Computed values

orthorhombic AuY in Cmcm
functional: DFT (r2SCAN)
remark: without LO-TO splitting
highest phonon wavenumber at q = 0 (without LO–TO splitting): 156 1/cm

trigonal Nb2SrBa3O9 in P-3m1, -1.5% equibiaxial strain in (10-10)
functional: hybrid DFT (HSE06)
calculated bandgap energy: 4.53 eV

tetragonal In2NaCsSi2 in P4mm
functional: vdW-DF2
calculated bandgap energy: 0.00 eV

trigonal MoZrSe3Te in P3m1
functional: rVV10
elastic tensor component C33: 50.61 GPa
elastic tensor component C44: 6.84 GPa
Hill-averaged Poisson ratio: 0.317

trigonal TaZrSe3Te in P3m1, external pressure of 4 GPa
functional: MS-B86bl
calculated bandgap energy: 0.00 eV

ferroelectric TaLiO3 in R3c, +1.5% [0001] uniaxial strain
functional: DFT (PBEsol)
frequency of the lowest Γ-point optical mode (negative values denote imaginary frequencies): 139.2 1/cm
orientation-averaged phonon thermal conductivity at 300 K: 5.832 W m⁻¹ K⁻¹
phonon thermal conductivity perpendicular to the c-axis at 300 K: 5.090 W m⁻¹ K⁻¹
average lattice thermal conductivity of the isotopically pure crystal at 300 K: 5.842 W m⁻¹ K⁻¹
experiment: unstrained TaLiO3 (R3c): thermal conductivity = 4.2 W/(m K) (single crystal), thermal conductivity = 4.4 W/(m K) (298 K)

BaMgS2 in Pmmn
functional: DFT (r2SCAN)
conduction-band effective mass: 0.49 m_e

trigonal Sn2TiO6 in P-31m
functional: SevenNet-l3i5 (machine-learned potential)
E_form: -1.97 eV atom⁻¹

orthorhombic Al3InSb4 in Pmm2, uniaxial ε_[100] = +1.6%, ε⊥ = 0
functional: DFT (PBEsol)
strain energy: 2.179 meV per atom
uniaxial stress σ (positive in tension): 1.417 GPa

hexagonal NiTaSi in P-62m, same cell size and shape as ZrNiSi
functional: hybrid DFT (HSE06)
calculated bandgap energy: 0.00 eV

orthorhombic V3ZrCN3 in Amm2
functional: hybrid DFT (HSE06)
calculated bandgap energy: 0.00 eV

orthorhombic LiSi2P3 in Imm2
functional: HISS
calculated min. direct gap: 1.006 eV

orthorhombic Co2C in Pnnm, uniaxial ε_[100] = +2.4%, ε⊥ = 0
functional: OFR2
density of electronic states g(E) within roughly 0.2 eV on either side of the Fermi level: 1.025 states/eV per atom
strain energy: 5.531 meV per atom
uniaxial stress σ (positive in tension): 8.415 GPa

hcp Cd
functional: hybrid DFT (HSE06)
frequency of the lowest Γ-point optical mode (negative values denote imaginary frequencies): 41.78 1/cm

orthorhombic In3As2Sb in Cmc21
functional: DFT (PBEsol)
modulus of rigidity (Hill average): 23.27 GPa
Young's modulus (Voigt–Reuss–Hill average): 60.49 GPa
Hill-averaged Poisson ratio: 0.300
empirically estimated Vickers hardness: 3.514 GPa
speed of sound (longitudinal, polycrystalline): 3.798 km/s
isotropic aggregate VS: 2.032 km/s

trigonal ZnYMgGe2 in P3m1
functional: MS-B86bl
density of electronic states g(E) within roughly 0.2 eV on either side of the Fermi level: 0.411 states/eV per atom

Be2Zn3CdSeS3Te2 in P1
functional: r²SCAN+SOC
mixing enthalpy with respect to P1 Be2Zn3CdSe4Te2 and P1 Be2Zn3CdS4Te2: 9.872 meV per atom

Ti2S in P-3m1
functional: r²SCAN+SOC
calculated bandgap energy: 0.00 eV
experiment: Ti2S (Pnnm): band gap = 0 eV (metallic, no gap)

rhombohedral YRb3I6 in R-3
functional: PET-MAD-S 1.6 (machine-learned potential)
frequency of the lowest Γ-point optical mode (negative values denote imaginary frequencies): 31.03 1/cm

orthorhombic Al2GaP3 in Imm2, +1% [100] uniaxial strain
functional: DFT (r2SCAN)
strain energy: 0.877 meV per atom
uniaxial stress σ (positive in tension): 1.392 GPa

monoclinic HgSbP in Cm
functional: rVV10
remark: doubtful: it relaxed to a cell whose proportions differ from the given one's by over 8%
V/N: 29.3 Å³/atom

orthorhombic NiTeSe in Pmn21
functional: DFT (PBEsol)
density of electronic states g(E) within roughly 0.2 eV on either side of the Fermi level: 0.546 states/eV per atom
modulus of rigidity (Hill average): 31.96 GPa
Young's modulus (Voigt–Reuss–Hill average): 86.47 GPa
free-carrier plasma energy averaged over all directions: 3.773 eV
ρ0λ averaged over transport directions: 17.02 10⁻¹⁶ Ω m²
Hill-averaged Poisson ratio: 0.353

orthorhombic MoTaAsP in Imm2
functional: DFT (PBEsol)
compression modulus: 212 GPa

Mg3Sr in Fm-3m
functional: DFT (r2SCAN)
V/N: 28.2 Å³/atom